## P-4m2 Ga2AsP(001) [zincblende (100)] on R-3m CdCN2(01-12)
r²SCAN+rVV10 with HSE06 band edges results
hole barrier from Ga2AsP into CdCN2: 1.57 eV
electron barrier from CdCN2 into Ga2AsP: -0.270 eV

## YNi2(111) on CuAl2(110)
r²SCAN+rVV10 results
separation work: 3.47 J/m2
shortest interatomic distance across the interface: 2.44 angstrom
work function of YNi2 minus that of CuAl2: -0.678 eV

## Ba4Y3F17 (P1, triclinic)
DFT (r2SCAN) results
G: 35 GPa
tensile modulus: 93 GPa

## MgNi4Ga3 (R-3m, rhombohedral)
DFT (r2SCAN) results
G: 56 GPa
tensile modulus: 150 GPa